Computed values

MgGeN2 (P3m1) was studied in PET-OMat-S (machine-learned potential) (remark: without LO-TO splitting), where its highest-frequency Γ mode without LO–TO splitting equals 787 cm⁻¹.